Calculated properties

transition-state theory on optB88-vdW//r2SCAN+rVV10 predicts that the reaction Ru(tmm)(CO)3 → C7H5O3Ru* + H* (by C-H scission, and then H2O leaves to the gas; Ru(tmm)(CO)3 = tricarbonyl(trimethylenemethane)ruthenium) at a full inhibitor layer of acetylacetone (enol) (bound by Hacac + OH* → C5H7O2* + H2O; 2.8 per nm²) on model of the native oxide film on cobalt, wurtzite CoO(0001) with bridging OH at a surface density of 5.7 nm⁻² (in-plane cell area 1.40 nm², pressure of the gas 10 Pa) (remark: not checked against measurements; this method nearly closes the oxide's gap; with estimated vibrations) has a lg(k/s⁻¹) for the reaction starting from the adsorbed state, 250 °C of -6.9. transition-state theory on optB88-vdW//r2SCAN+rVV10 gives the reaction RuO4 → RuO4* (with its Ru=O added across a bond of the surface's Si, which opens) on noncrystalline SiO₂ with a surface Si-CH₃ concentration of 4.1 per nm² (in-plane cell area 1.45 nm², pressure of the gas 10 Pa) (remark: r2SCAN+rVV10 missed its lab check on sticking probabilities; a lower, reacted state exists; may include the release of crowding strain; one patch of a glass that a learned potential made; the slab may have a lower form; with estimated vibrations) a lg(k/s⁻¹) for the reaction starting from the adsorbed state, 250 °C of -6.1. transition-state theory on rev-vdW-DF2//r2SCAN+rVV10 gives the reaction O-[C4H12NSi]* + Hf(NMe2)4 → O-Hf(NMe2)3* + [C4H12NSi]NMe2* (Hf(NMe2)4 = tetrakis(dimethylamido)hafnium) at a full inhibitor layer of bis(dimethylamino)dimethylsilane (bound by SiMe2(NMe2)2 + H* → SiC4H12N* + C2H7N; 2.0 per nm²) on OH-terminated amorphous TiO₂ (4.1 OH nm⁻²) (in-plane cell area 1.46 nm², pressure of the gas 10 Pa) (remark: not checked against measurements; from a constrained structure, not a true saddle; one patch of a glass that a learned potential made; the true top may be higher; with estimated vibrations) a lg(k/s⁻¹) for the reaction starting from the adsorbed state, 250 °C of -2.0. transition-state theory on HSE06-D3(BJ)//r2SCAN+rVV10 predicts that the reaction MoCl5 → MoCl4* + Cl* at a full inhibitor layer of butanoic acid (bound by nPrCOOH + OH* → C4H7O2* + H2O; 4.5 per nm²) on amorphous Al2O3 with 7.2 OH per nm² (1.11 nm² cell, gas at 10 Pa) (remark: not checked against measurements; from a constrained structure, not a true saddle; one patch of a glass that a learned potential made; the slab has a lower form; with estimated vibrations) has a lg(k/s⁻¹) for the reaction starting from the adsorbed state, 400 °C of -13.8. transition-state theory on rev-vdW-DF2//r2SCAN+rVV10 predicts that the reaction AlMe3 → C3H8Al* + H* (by C-H scission, with the H going to the surface's N; AlMe3 = trimethylaluminium) on pristine TiN(100) (in-plane cell area 1.16 nm², pressure of the gas 10 Pa) (remark: this method missed its lab check on sticking probabilities; with estimated vibrations) has a lg(k/s⁻¹) for the reaction starting from the adsorbed state, 250 °C of 0.2. transition-state theory on optB88-vdW//r2SCAN+rVV10 predicts that the reaction [C5HF6O2]* + Hf(NMe2)4 → NMe2* + [C5HF6O2]Hf(NMe2)3 (Hf(NMe2)4 = tetrakis(dimethylamido)hafnium) at a full inhibitor layer of hexafluoroacetylacetone (enol) (bound by Hhfac + NH2* → C5HO2F6* + NH3; 1.7 per nm²) on non-crystalline Si₃N₄ with 4.3 surface NH₂ and 4.3 surface NH per square nanometer (in-plane cell area 1.16 nm², pressure of the gas 10 Pa) (remark: not checked against measurements; its edge-sharing tetrahedra may be unusually reactive; one patch of a glass that a learned potential made; the slab has a lower form; with estimated vibrations) has a lg(k/s⁻¹) for the reaction starting from the adsorbed state, 250 °C of -11.5. transition-state theory on rev-vdW-DF2//r2SCAN+rVV10 predicts that the reaction O-H* + MoCl5 → O-MoCl4* + HCl at a full inhibitor layer of butylphosphonic acid (bound by BuPO3H2 + OH* → PC4H10O3* + H2O; 4.7 per nm²), less one molecule per cell, on OH-terminated amorphous Ta₂O₅ (4.7 OH nm⁻²) (in-plane cell area 1.27 nm², pressure of the gas 10 Pa) (remark: not checked against measurements; from a constrained structure, not a true saddle; one patch of a glass that a learned potential made; the reference layer relaxed to a lower form; the slab has a lower form; with estimated vibrations) has a lg(k/s⁻¹) for the reaction starting from the adsorbed state, 400 °C of -4.6. transition-state theory on rev-vdW-DF2//r2SCAN+rVV10 predicts that the reaction Hf(NEtMe)4 → C12H31HfN4* + H* (by C-H scission; Hf(NEtMe)4 = tetrakis(ethylmethylamido)hafnium) at a full inhibitor layer of butylphosphonic acid (bound by BuPO3H2 → PC4H10O3* + ½ H2; 5.4 per nm²), less one molecule per cell, on bare W(110) surface (in-plane cell area 1.48 nm², pressure of the gas 10 Pa) (remark: not checked against measurements; a higher saddle may lie on the way; an unconfirmed saddle; the reference layer relaxed to a lower form; with estimated vibrations) has a lg(k/s⁻¹) for the reaction starting from the adsorbed state, 250 °C of -16.8. transition-state theory on HSE06-D3(BJ)//r2SCAN+rVV10 gives the reaction C3H9Si* + H2O → C3H10OSi + H* at a full inhibitor layer of (dimethylamino)trimethylsilane (bound by SiMe3(NMe2) + H* → SiC3H9* + C2H7N; 2.8 per nm²) on Cu₂O(100) with a bridging OH density of 5.6 nm⁻², as a model of the native oxide on Cu (in-plane cell area 1.43 nm², pressure of the gas 10 Pa) (remark: r2SCAN+rVV10 missed its lab check on layers' densities and losses; with estimated vibrations) a lg(k/s⁻¹) for the reaction starting from the adsorbed state, 250 °C of 2.2. transition-state theory on optB88-vdW//r2SCAN+rVV10 gives the reaction HfI4 → HfI3* + I* at a full inhibitor layer of butylphosphonic acid (bound by BuPO3H2 → PC4H10O3* + ½ H2; 5.7 per nm²), less one molecule per cell, on bare Ru(0001) (1.57 nm² cell, gas at 10 Pa) (remark: not checked against measurements; from a constrained structure, not a true saddle; includes a rearrangement of the surface; the inhibitors move aside, over an unknown barrier; the reference layer relaxed to a lower form; the top may be a constrained point on the way into the layer; with estimated vibrations) a lg(k/s⁻¹) for the reaction starting from the adsorbed state, 250 °C of -10.1. transition-state theory on optB88-vdW//r2SCAN+rVV10 gives the reaction Hf(NMe2)4 → HfC8H24N4(H)* (in which the surface's O-H bond parts, with what it took from the surface in brackets; Hf(NMe2)4 = tetrakis(dimethylamido)hafnium) at a full inhibitor layer of bis(dimethylamino)dimethylsilane (bound by SiMe2(NMe2)2 + H* → SiC4H12N* + C2H7N; 1.7 per nm²) on OH-terminated amorphous HfO₂ (6.7 OH nm⁻²) (in-plane cell area 1.19 nm², pressure of the gas 10 Pa) (remark: not checked against measurements; one patch of a glass that a learned potential made; with estimated vibrations) a lg(k/s⁻¹) for the reaction starting from the adsorbed state, 250 °C of 3.8. transition-state theory on rev-vdW-DF2//r2SCAN+rVV10 gives the reaction Zr(NMe2)4 → Zr(NMe2)3* + NMe2* (Zr(NMe2)4 = tetrakis(dimethylamido)zirconium) at a full inhibitor layer of butanethiol (bound by BuSH → C4H9S* + ½ H2; 6.1 per nm²), less one molecule per cell, on bare Cu(111) surface (in-plane cell area 1.48 nm², pressure of the gas 10 Pa) (remark: not checked against measurements; a higher saddle may lie on the way; a surface atom is drawn up, over an unknown barrier; an unconfirmed saddle; with estimated vibrations) a lg(k/s⁻¹) for the reaction starting from the adsorbed state, 250 °C of -26.0.